DFT results

Task: estimate the r2SCAN result for a Zn atom (bonded to 5 O; to 4 O without the defect; 2.40 Å from the defect) at interstitial H (charge -1; as a hydroxyl; nearest metals Zn at 2.4 Å, Zn at 2.4 Å, Ga at 2.5 Å, Zn at 2.6 Å and Ga at 2.8 Å) in amorphous In-Ga-Zn-O (In:Ga:Zn = 4:2:3) (remark: such values missed their lab check; a learned potential made the glass; it may ionize in a larger cell; metals trap two of the electrons, and in HSE06 such forms are almost never as stable as charge +1).
Answer: quadrupole coupling C_Q of ⁶⁷Zn 20.2 MHz and field-gradient asymmetry η 0.78

Task: estimate the rev-vdW-DF2 result for *CH<sub>3</sub>N(CH)CCH<sub>2</sub> → *CH<sub>3</sub>N(CH)CCH + *H on the Al/Co-terminated CoAl(110) facet (remark: this method missed its lab check).
Answer: activation barrier from the adsorbed reactant 0.31 eV

Task: estimate the r²SCAN+rVV10 result for t-HfO<sub>2</sub> (P42/nmc) (epitaxial constraint: polar phase (101), biaxial strain -2%, orientation chosen by lowest energy for this phase) (remark: this method missed its lab check).
Answer: mean static permittivity (at fixed strain) 48.3, static permittivity normal to the film (at fixed strain, with its fourfold axis at about 45° to the film's normal) 51.0, lowest principal static permittivity (at fixed strain) 16.3, middle principal static permittivity (at fixed strain) 53.7 and highest principal static permittivity (at fixed strain) 75.0

Task: estimate the DD-RSH-CAM result for Ga on Al's site in MgAl2O4 spinel [Fd-3m] (remark: this charge state isn't settled).
Answer: distance from the Ga atom to its nearest neighbour, O (charge +2) 1.86 Å, displacement of the Ga atom from the lattice site (charge +2) 0.24 Å, distance from the Ga atom to its nearest neighbour, O (charge +1) 1.85 Å, displacement of the Ga atom from the lattice site (charge +1) 0.22 Å, distance from the Ga atom to its nearest neighbour, O (charge 0) 1.96 Å and displacement of the Ga atom from the lattice site (charge 0) 0.00 Å

Task: estimate the ωB97X-D3(BJ) result for gaseous IF3⁻ (doublet, anion of: iodine trifluoride).
Answer: Hirshfeld charge on the I atom 0.21 e, least positive Hirshfeld charge on one F atom -0.44 e, most positive Hirshfeld charge on one F atom -0.39 e, Hirshfeld spin population on the I atom 0.60, lowest Hirshfeld spin population on one F atom 0.04 and highest Hirshfeld spin population on one F atom 0.33

Q: What does r2SCAN give for an O atom (bonded to 2 In and 2 Ga at 1.90 to 2.51 Å) in amorphous In-Ga-Zn-O (In:Ga:Zn = 4:1:1) (sample 3, generated by quenching, no defect introduced) (remark: such values missed their lab check; a learned potential made the glass)?
A: The quadrupole coupling C_Q of ¹⁷O is 3.73 MHz and the field-gradient asymmetry η is 0.80.

Task: estimate the CCSD(T)//ωB97X-D3(BJ) result for dissociative electron ionisation of an isolated ZnClBr molecule into ZnBr⁺, atomic chlorine and 2 outgoing electrons (remark: not checked against measurements).
Answer: thermochemical threshold energy at 0 K 13.08 eV

Task: estimate the LAK on r²SCAN geometries result for an O atom (bonded to 3 In and 1 Zn; 3.32 Å from the defect) at an O vacancy holding one H (charge +1; as H on metal; the missing O was bonded to 2 In and 1 Zn; nearest metals Zn at 2.1 Å, In at 2.1 Å, In at 2.1 Å, Ga at 3.0 Å and Zn at 3.5 Å) in a-InGaZnO<sub>4</sub> (cooling rate 3 K/ps) (remark: such values missed their lab check; a learned potential made the glass).
Answer: quadrupole coupling C_Q of ¹⁷O -2.66 MHz

Q: What does rev-vdW-DF2 give for the reaction SiC* → C* + Si* on Si-terminated CoSi2(111)?
A: The C-Si distance in the transition state (breaking bond) is 2.99 Å, the magnitude of the transition state's imaginary frequency (rigid slab) is 102 cm-1, the net Bader charge on the adsorbate in the transition state is -1.56 e and the zero-point correction to the forward barrier is -0.02 eV.

Task: estimate the r²SCAN with spin–orbit coupling + Boltzmann transport with a constant relaxation time result for BPd<sub>4</sub>Sr [#62] (crystal structure from r2SCAN, cell edges b, a, c in order of increasing length) (remark: the same calculation in r2SCAN missed its lab check on Hall coefficients for a constant mean free path; the mean Hall coefficient's sign depends on the scattering that is assumed; so anisotropic that a polycrystal's value can lie far from the mean).
Answer: ordinary weak-field Hall coefficient at 295 K (negative if electron-like) (field along a) 4.58 ×10⁻¹⁰ m³/C, ordinary weak-field Hall coefficient at 295 K (negative if electron-like) (field along b) -4.97 ×10⁻¹⁰ m³/C, ordinary weak-field Hall coefficient at 295 K (negative if electron-like) (field along c) -10.3 ×10⁻¹⁰ m³/C and ordinary weak-field Hall coefficient at 295 K (negative if electron-like) (averaged over directions) -3.55 ×10⁻¹⁰ m³/C

Task: estimate the r2SCAN result for Ni on Zr's site in amorphous Ni50Zr50 (mean over sites) (remark: a learned potential made the glass).
Answer: Bader charge of Ni -0.64 e, Bader volume of Ni 15.9 Å³, magnetic moment of Ni 0.0 μB and distance from Ni to its nearest atom 2.49 Å

Task: estimate the r²SCAN+rVV10 result for a substrate-free film of 8 cation layers cut parallel to (100) from crystalline GeO<sub>2</sub> of the α-PbO<sub>2</sub> structure type (Pbcn) (orientation given in the axes of a 4.3 × 5.3 × 4.8 Å cell, both faces clean) (remark: not checked against measurements).
Answer: surface stress along the cell's 4.77 Å edge (positive if tensile) -4.39 N/m, surface stress perpendicular to the cell's 4.77 Å edge (positive if tensile) -1.81 N/m and magnitude of the shear surface stress along the cell's 4.77 Å edge 0.00 N/m